Ba2Zn6Ge3 (P-62m) by r2SCAN meta-GGA => r2SCAN Fermi-surface spread of the superconducting gap Δ_k, including any spin-orbit correction 39 %, defect-free London length λ_L calculated with r2SCAN, including the spin-orbit correction if any 96 nm, clean-limit coherence length (r2SCAN, with any SOC correction) 214 nm, λ⟨ω²⟩ (r2SCAN, with any SOC correction) 80 meV², logarithmic average phonon frequency ω_log in r2SCAN, including any spin-orbit correction 8.7 meV, thermodynamic critical magnetic field at 0 K 12 mT